| compound | symmetry | system | method | remark | result |
|---|---|---|---|---|---|
| gas-phase dissociative ionization e⁻ + AlCl3(SMe2) → AlCl3⁺ + Me2S + 2 e⁻ | - | - | B2GP-PLYP-D3(BJ)//ωB97X-D3(BJ) | not checked against measurements | thermodynamic threshold energy at 0 K 12.69 eV |
| gallium(III) antimonide (GaSb) | F-43m, cubic | CTB on (111), rotational twin, 3% out-of-plane tensile strain, constant-stress energetics (work against the stress included) | PBEsol on r²SCAN geometries | not checked against measurements | planar fault energy 18.1 mJ/m² |
| nickel monoaluminide (NiAl) | Pm-3m, cubic | Ar at a vacancy trap on the Al sublattice, 8 Ni and 6 Al around the argon atom | r2SCAN meta-GGA | - | Ar Bader charge -0.22 e; V_Bader(Ar) 14.3 Å3 |
| elementary step SiH3SiH2* + * → SiH3* + SiH2* on tetragonal MoSi2(112) with Si termination | - | - | optB88-vdW//rev-vdW-DF2 | the same calculation in rev-vdW-DF2 missed its lab check | activation energy (E_a) relative to the adsorbed reactant state 0.65 eV |
| gas-phase reaction WF6 + SiH3OSiOSiH3 → W(SiF(OSiH3)2)F5 | - | second reactant: a molecular model of a twofold Si, which is a silylene; surface modeled: silica | r²SCAN-D4//ωB97X-D3(BJ) | not checked against measurements | ΔH‡ (298 K, singlet path, vs. separated reactants) -8.3 kJ/mol |
| CH3NH adsorbed on the Ni(111) surface | - | - | optB88-vdW//rev-vdW-DF2 | the same calculation in rev-vdW-DF2 missed its lab check | formation energy w.r.t. CH4(g) + NH3(g) + H2(g) 0.43 eV |
| bcc elemental tantalum | - | migration of the Al_Ta–V_Ta pair, path: the lowest for long-range travel | GGA-PBEsol | a rival form or path lies close; this method missed its lab check | lowest eigenvalue of the saddle-point elastic dipole tensor relative to the orientation-averaged ground state (positive for lattice expansion) -3.4 eV; ΔP_2 (ΔP_1 ≤ ΔP_2 ≤ ΔP_3), principal values of the saddle-point elastic dipole minus the orientation-averaged ground-state dipole, positive = expansive 2.4 eV; maximum eigenvalue of the elastic dipole difference P_saddle − ⟨P_gs⟩, with ⟨ ⟩ the average over orientations (positive = expansive) 2.6 eV |
| clean W(110) surface | - | reaction imidazole → N2C3H3* + H* (by N-H scission), 1.13 nm² supercell | rev-vdW-DF2//r²SCAN+rVV10 | r2SCAN+rVV10 missed its lab check on barriers | activation barrier relative to the adsorbed state 1.11 eV; E_TS relative to the separated reactants -1.38 eV |
| pristine NiSi(010) in the Pnma setting, where b is the smallest lattice parameter | - | reaction MoOCl4 → MoOCl3* + Cl*, 1.13 nm² supercell | rev-vdW-DF2//r²SCAN+rVV10 | not checked against measurements; a structure isn't fully relaxed; the slab has a lower form | reaction energy from the separated reactants to the adsorbed products, with the surface annealed -4.08 eV |
| a free-standing (111) film of 5 cation layers cut from polar orthorhombic (Pca21) HfO2 | - | polar axis c, with 1 × (O replaced by N on the positive face and H⁺ added on the negative face) per 45 Å² cell | r²SCAN on r²SCAN+rVV10 geometries | not checked against measurements | surface energy (mean of both faces, relative to the crystal and free NH3 and H2O at 0 K) 1.62 J m-2; ΔE vs. bulk m-phase (P21/c) and free NH3 and H2O at 0 K 515.6 meV per cation; relative energy of the parent bulk polymorph, referenced to bulk monoclinic P21/c 61.7 meV per cation; ΔE_rxn per surface charge pair for bare slab + NH3 → modified slab + H2O 0.657 eV |
| Ru at the Σ13 (431)[-111] symmetric tilt grain boundary in bcc Mo | - | substituting on the most open Mo site, one solute atom per 1.01 nm² | r2SCAN meta-GGA | this method missed its lab check | E_seg relative to a substitutional site in bulk Mo (negative if bound) -0.19 eV |
| disordered RuO2 layer on Ru(0001), with 3.8 OH per nm² (a model of ruthenium's native oxide) | - | reaction SiMe2(NMe2)2 → SiMe2(NMe2)* + NMe2* (SiMe2(NMe2)2 = bis(dimethylamino)dimethylsilane), 1.57 nm² supercell | rev-vdW-DF2//r²SCAN+rVV10 | not checked against measurements; its electronic state is in doubt; one patch of a glass that a learned potential made | reaction energy from the separated reactants to the adsorbed products, with the surface annealed -1.94 eV |
| β-Si3N4 | P63/m | Er on Si's site, charge -1 | PBEsol (partly with r²SCAN force constants) + T-matrix | not checked against measurements; the defect's scattering is probably a little low; a weak resonance can come from the cell's size; this method makes the pure crystal's conductivity far too high | ν_res for phonon scattering 2.2 THz |
| wurtzite Al0.67Sc0.33N with Mg on 2.08% of the cation sites and Hf on 2.08% of the cation sites | - | stress-free, one quasi-random Al30Sc16HfMgN48 cell | DFT-LDA | - | static k value perpendicular to the c-axis at fixed strain 9.88; c-axis static dielectric constant, strain-clamped 14.34 |
| hydrogenated amorphous SiCN with 21 atomic percent hydrogen (simulated as Si46N32C26H28) | - | one Xe atom, bottleneck ring of one model cell (11 Si, 5 C, 6 N), center-to-nearest-atom distance 1.83 Å in the undisturbed glass, minimum contact distance 2.49 Å (Xe···H) | rev-vdW-DF2 on r²SCAN+rVV10 geometries | not checked against measurements; the glass is a bond-switching model; counted from a lower form of the glass | migration barrier from the lowest-energy site to the highest saddle point on the most favorable path through the glass 1.77 eV |
| free pair of neutral chlorine and palladium atoms | - | zero of energy at infinitely separated atoms, lowest electronic state obtained | scalar-relativistic LDA | not checked against measurements | two-body interaction energy at 2 Å separation -3.362 eV |
| reaction Ru(tmm)(CO)3* → Ru(CH2C(CH)CH2)(CO)3* + H* on Ru/Si-terminated CsCl-type RuSi(110) precovered with 2.4 tmm per nm² | - | 1.7 nm² cell, tmm: trimethylenemethane | harmonic transition-state theory on r²SCAN+rVV10//rev-vdW-DF2 | the same calculation in rev-vdW-DF2 missed its lab check on clean surfaces' barriers; may be too fast, as any rise to the separated fragments isn't counted | log10 k_fwd (s⁻¹) at 200 °C 1.1; log10 k_fwd (s⁻¹) at 300 °C 3.0; log10 k_fwd (s⁻¹) at 400 °C 4.4; log10(reaction probability per collision from the gas) at 300 °C, site blocking by the layer ignored -8.7 |
| zinc-blende GeSi | - | Be on the Ge site (Be_Ge) | HSE06 hybrid DFT | - | nearest-neighbor Be-Si distance (charge state -1) 2.20 Å; displacement of Be from the lattice site in charge state -1 0.04 Å; nearest-neighbor Be-Si distance (charge state -2) 2.19 Å; displacement of Be from the lattice site in charge state -2 0.06 Å |
| amorphous InGaZnO4 (a-InGaZnO4) | - | O atom (bonded to 3 In and 1 Zn; 3.09 Å from the defect) at an O vacancy holding two H (charge 0; as two H on metals; the missing O was bonded to 1 In, 1 Ga and 1 Zn; nearest metals Ga at 1.8 Å, Zn at 2.2 Å, In at 2.3 Å, Zn at 2.8 Å and Ga at 3.6 Å) | HSE06 on r²SCAN geometries | such values missed their lab check; a learned potential made the glass; includes a lasting rearrangement of the glass | ¹⁷O QCC (C_Q) -3.70 MHz |
| Ni2HfSb | P63/mmc | r2SCAN structure | GGA-PBEsol | - | product of bulk resistivity and electron mean free path for current along a, with constant mean free path 11.9 ×10⁻¹⁶ Ω m²; resistivity–mean free path product for transport along c, constant-λ approximation 32.7 ×10⁻¹⁶ Ω m²; ρλ (constant λ, from direction-averaged σ) 15.1 ×10⁻¹⁶ Ω m² |
| non-crystalline TiO2 with 4.1 surface OH groups per square nanometer | - | reaction O-H* + Ru(chd)(CO)3 → O-Ru(CO)3(chd·H)* (Ru(chd)(CO)3 = tricarbonyl(1,3-cyclohexadiene)ruthenium), surface cell area 1.46 nm², p = 10 Pa | transition-state theory on ωB97M-V//r²SCAN+rVV10 | r2SCAN+rVV10 missed its lab check on sticking probabilities; one patch of a glass that a learned potential made | k_B T² d ln k/dT for the reaction from the adsorbed state at 250 °C 0.79 eV; log10 of the surface reaction rate constant relative to the adsorbed state, k in s⁻¹, T = 250 °C 4.3; log10 of the back-reaction rate constant in s⁻¹ at 250 °C 5.4; log₁₀ of the forward reaction rate per surface site (s⁻¹) at 250 °C, back reaction ignored -1.4 |
| amorphous In-Zn oxide (In:Zn = 1:3) | - | Zn atom (bonded to 4 O; 3.16 Å from the defect) at an O vacancy holding one H (charge +1; as H on metal; the missing O was bonded to 2 In and 2 Zn; nearest metals Zn at 1.8 Å, Zn at 2.3 Å, In at 2.5 Å, In at 2.6 Å and Zn at 2.8 Å) | r2SCAN meta-GGA | such values missed their lab check; a learned potential made the glass | ⁶⁷Zn quadrupole coupling constant (C_Q) 17.4 MHz; quadrupole asymmetry parameter η 0.42 |
| amorphous gallium zinc oxide with an atomic Ga:Zn ratio of 1:5 | - | O atom (bonded to 1 Ga and 3 Zn; 3.68 Å from the defect) at interstitial H (charge -1; as a hydroxyl; nearest metals Zn at 2.4 Å, Zn at 2.4 Å, Zn at 2.4 Å, Ga at 2.9 Å and Zn at 2.9 Å) | r2SCAN meta-GGA | not checked against measurements; a learned potential made the glass; metals trap two of the electrons, and in HSE06 such forms are almost never as stable as charge +1; without the cell's charged background, about 0.2 eV higher per unit of positive charge; with the core hole its sign may differ | initial-state contribution to the O 1s binding energy shift from the average over O atoms in the defect-free film 0.10 eV; ΔE_B(O 1s, initial state) with respect to the same site in the defect-free cell -0.47 eV |
| Si(111) with one F on each top Si atom | - | etch step ClF3(g) → ClF (near the surface, with no covalent bond to it) + 2 F (together on the site's own Si), with the surface's Si-Si (the named bond) parted (the first reaction of ClF3 near the Si-Si back bond of (*Si)3SiF), 1.15 nm² surface cell | transition-state theory on HSE06-D3(BJ)//r²SCAN+rVV10 | r2SCAN+rVV10 missed its lab check on barriers; a structure isn't fully relaxed; another bond may react more easily | log10 of the reaction rate per free site (s⁻¹) from the gas at 1 Torr and 25 °C -2.6; log10 of the reaction rate per free site (s⁻¹) from the gas at 1 Torr and 250 °C -0.6; log10 of the reaction rate per free site (s⁻¹) from the gas at 1 Torr and 600 °C 0.6; log10 of the surface reaction rate constant in s⁻¹ at 25 °C, from the adsorbed state 7.3 |
| Σ19 (331)[1-10] symmetric tilt grain boundary in fcc Cu | - | - | RPBE | the same calculation in r2SCAN missed its lab check | GB energy 0.730 J m-2 |
| dysprosium sesquioxide (Dy2O3) | Ia-3, cubic | interstitial W atom (W_i) | r2SCAN meta-GGA | the spin is unsure; a lower state may be missing | number of unpaired electrons (q = +6) 0.0; number of unpaired electrons (q = +5) 1; number of unpaired electrons (q = +4) 2; number of unpaired electrons (q = +3) 3; number of unpaired electrons (q = +2) 2; number of unpaired electrons (q = +1) 1 |
| gas-phase dissociation AlH2Ph⁺ → AlH2 + Ph⁺ | - | - | ωB97M-V//ωB97X-D3(BJ) | not checked against measurements | ΔE_diss(0 K) 3.22 eV |
| substitutional Rh on the W site in freestanding 2H-WSe2 monolayer | - | - | r²SCAN+rVV10 + SOC | such values missed their lab check | acceptor ionization energy (0/-1) 0.93 eV; acceptor level (0/-1) below E_c 0.48 eV; ε(0/-1) vs. vacuum -4.15 eV; double acceptor level (-1/-2) above E_v 1.90 eV; double acceptor level (-1/-2) below E_c -0.49 eV; ε(-1/-2) vs. vacuum -3.19 eV |
| perovskite SrTiO3 with 1 Hf for Ti in 4 formula units | - | (001) film clamped to the lattice of LaNiO3, space group P4, pseudocubic axes a ≤ b | r²SCAN+rVV10 | not checked against measurements; for one orientation of the dopants; the cell is polar, so this may be a frozen ferroelectric's response; omits the quantum motion that keeps real SrTiO3 non-polar; includes local shifts around the defects | point-charge polarization with formal ionic charges 14.5 μC/cm² |
| elemental ruthenium (Ru) | P6_3/mmc, hexagonal | interstitial C atom (C_i) | r2SCAN meta-GGA | not checked against measurements | relative formation energy of C (most stable site = 0) 0.00 eV |
| amorphous SiO2 with 4.1 OH per nm² | - | reaction O-H* + Hf(NO3)4 → O-Hf(NO3)3* + HNO3, 1.45 nm² cell, gas at 10 Pa | transition-state theory on r²SCAN+rVV10 | this method missed its lab check on sticking probabilities; one patch of a glass that a learned potential made; the slab has a lower form | log10 of net reaction events per site per second at 150 °C, disregarding competing reactions 1.3; log10 of net reaction events per site per second at 250 °C, disregarding competing reactions 1.4; log10 of net reaction events per site per second at 350 °C, disregarding competing reactions 0.9; log10 of net reaction events per site per second at 450 °C, disregarding competing reactions 0.4 |
| gas-phase reaction Zn(NEt2)2 → ZnH(NEt2) + EtN=CHMe | - | - | ωB97M(2)//PBE0-D3(BJ) | not checked against measurements | ΔH_298K for the reaction 90.3 kJ/mol |